Calculated properties

r²SCAN+rVV10 run on MnCu5 in Cmmm finished: DOS within ~0.2 eV of EF = 0.351 states/eV per atom, spin polarisation of the electronic states near the Fermi level = -15.24 %, largest atomic spin magnetic moment = 3.980 μ_B
HSE06 hybrid DFT run on Al2Co3Ge in P4/mmm finished: atomic volume = 11.6 Å³/atom
PET-OMat-S+D3(BJ) (machine-learned potential) run on GaIn3Se2Te2 in Cm finished: formation enthalpy = -0.37 eV per atom
MACE-MPA-0+D3(BJ) (machine-learned potential) run on yttrium tungsten oxide Y2W2O9 in P-1 finished: atomic volume = 12.7 Å³/atom
HSE06 hybrid DFT run on Ba2InPO6 in Fm-3m, +1.5% biaxial strain in the (001) plane finished: wavenumber of the lowest-lying optical phonon at the Brillouin zone centre (negative if imaginary) = 135.4 cm⁻¹
TASK run on rubidium tin phosphide RbSnP in P3m1 finished: directionally averaged hole effective mass (harmonic mean) = 0.659 m_0
DFT (PBEsol) run on indium gallium phosphide In2Ga5P7 in R3m finished: wavenumber of the lowest-lying optical phonon at the Brillouin zone centre (negative if imaginary) = 37.24 cm⁻¹
r²SCAN+D3(BJ) run on ordered Zn0.5Hg0.5Se in P3m1 (remark: doubtful: it includes the strain energy of another functional's geometry) finished: formation enthalpy = -0.51 eV per atom
MACE-MPA-0 (machine-learned potential) run on LiZn2ScSe4 in I-42m finished: wavenumber of the lowest-lying optical phonon at the Brillouin zone centre (negative if imaginary) = 58.18 cm⁻¹
HSE06 hybrid DFT run on BaSrMgWO6 in F-43m, at 5 GPa finished: calculated minimum vertical band gap = 4.472 eV
r2SCAN meta-GGA run on B3 BeS, +1% biaxial strain parallel to (110) (remark: without LO-TO splitting) finished: top zone-centre optical mode = 551 cm⁻¹
DFT (PBEsol) run on intermetallic TaVAu10 in Imm2 (remark: not the ground state) finished: B0 = 178 GPa
DD-RSH-CAM run on CdS3TeZn3 in P3m1, at 2 GPa finished: calculated minimum vertical band gap = 1.594 eV
r2SCAN meta-GGA run on intermetallic TaRuAl in I4mm, keeping the MoRuAl lattice finished: DOS within ~0.2 eV of EF = 0.585 states/eV per atom, average Fermi velocity = 3.196 10⁵ m/s, free-carrier plasma energy averaged over all directions = 3.728 eV, unscreened plasma energy in the basal plane = 3.583 eV, ωp ∥ c = 4.004 eV, directionally averaged resistivity–mean free path product = 12.57 10⁻¹⁶ Ω m²
DFT (PBEsol) run on Rb2PdF3Cl in Amm2 (remark: doubtful) finished: electron effective mass = 2.03 m_0
DFT (PBEsol) run on InSc2Al2N5 in Imm2 finished: VRH shear modulus G = 63.08 GPa, polycrystalline Young's modulus (Hill) = 167.6 GPa, highest Γ-point phonon frequency of the simulation cell = 706.1 cm⁻¹, Poisson's ratio from the Hill-averaged bulk and shear moduli = 0.329, longitudinal wave velocity of the polycrystalline aggregate = 7.621 km s⁻¹, transverse sound velocity vt of the polycrystalline aggregate = 3.849 km s⁻¹